First-principles data

crystal; space group; case; theory; volume [Å³ per atom]
MnNbTa; Ima2, orthorhombic; -; GGA-PBEsol; 15.5
MgCuO2; Cmme; -3% uniaxial strain along [010]; r²SCAN; 9.3
VLiTe2; P63/mmc, hexagonal; -; r²SCAN; 21.7
CuLaOTe; P4/nmm, tetragonal; -; r²SCAN; 20.5
ordered In0.6Al0.4As; R3m, rhombohedral; -; r²SCAN; 26.2
RhVSb; F-43m, cubic; -; SCAN; 18.1
Bi2S2Se; Immm, orthorhombic; -; GGA-PBEsol; 29.5
SnHgAgCuSe4; I-4, tetragonal; -; PET-MAD-S 1.6 (machine-learned potential); 26.4
CdZn3Te4; Pmm2; -; HSE; 30.5
Cu2AgIr; P4/mmm, tetragonal; pressure: 5 GPa; GGA-PBEsol; 13.1
PdTiZr; P4/nmm, tetragonal; -1.6% equibiaxial strain in (001); GGA-PBEsol; 17.4
Ga4PN3; Pm-3m, cubic; -; r²SCAN+SOC; 11.4